Computed values

| formula | space group | theory | shortest center-to-vertex distance in the Ni coordination polyhedron [Å] | maximum first-shell bond length around nickel [Å] |
|---|---|---|---|---|
| Co3NiC2 | Pm | DFT (PBEsol) | 1.912 | 1.928 |